Calculated properties

FrSb(AsO₄)₂ (P3̄, no. 147)
functional: r²SCAN
electrons per atom (filled shells, Sb 5s): 0.7
band centre from the valence band top (filled shells, Sb 5s): -9.13 eV
electrons per atom (filled shells, Sb 5p): 1.1
band centre from the valence band top (filled shells, Sb 5p): -5.80 eV
electrons per atom (filled shells, As 4s): 0.5
band centre from the valence band top (filled shells, As 4s): -8.49 eV

barium tin ruthenium oxide BaSnRuO₆ (P3̄1c, no. 163)
functional: r²SCAN
electrons per atom (filled shells, Ru 4d): 5.4
band centre from the valence band top (filled shells, Ru 4d): -4.65 eV
electrons per atom (filled shells, O 2p): 4.9
band centre from the valence band top (filled shells, O 2p): -2.73 eV

strontium manganese rhodium arsenide Sr₂MnRh₃As₄ (P4̄m2, no. 115)
functional: r²SCAN
electrons per atom (filled shells, As 4p): 3.8
band centre from the Fermi level (filled shells, As 4p): -3.76 eV

strontium palladium arsenide SrPdAs (P6̄m2, no. 187)
functional: r²SCAN
electrons per atom (filled shells, Pd 4d): 9.4
band centre from the Fermi level (filled shells, Pd 4d): -2.82 eV
electrons per atom (filled shells, As 4s): 1.7
band centre from the Fermi level (filled shells, As 4s): -10.76 eV
electrons per atom (filled shells, As 4p): 4.2
band centre from the Fermi level (filled shells, As 4p): -2.48 eV

C₁₂H₁₀N₄O₂ (P2₁/c, no. 14)
functional: r2SCAN+rVV10
electrons per atom (filled shells, N 2p): 3.6
band centre from the valence band top (filled shells, N 2p): -4.49 eV

RbTe₃O₆F (R3̄, no. 148)
functional: r²SCAN
electrons per atom (filled shells, Rb 4p): 6.0
band centre from the valence band top (filled shells, Rb 4p): -8.84 eV
electrons per atom (filled shells, Te 5s): 1.4
band centre from the valence band top (filled shells, Te 5s): -8.32 eV
electrons per atom (filled shells, Te 5p): 1.9
band centre from the valence band top (filled shells, Te 5p): -4.39 eV

Ca5LaZn6 (Cmmm)
functional: r²SCAN
electrons per atom (filled shells, La 5d): 3.4
band centre from the Fermi level (filled shells, La 5d): -1.54 eV
electrons per atom (filled shells, La 4f): 0.2
band centre from the Fermi level (filled shells, La 4f): -0.77 eV
electrons per atom (filled shells, Zn 3d): 10
band centre from the Fermi level (filled shells, Zn 3d): -7.17 eV

C₂₂H₃₄N₂Ni₂O₂₀ (P1̄, no. 2)
functional: r2SCAN+rVV10
electrons per atom (filled shells, N 2p): 3.4
band centre from the valence band top (filled shells, N 2p): -7.47 eV
electrons per atom (filled shells, H 1s): 0.5
band centre from the valence band top (filled shells, H 1s): -6.77 eV
electrons per atom (filled shells, Ni 3d): 8.3
band centre from the valence band top (filled shells, Ni 3d): -1.11 eV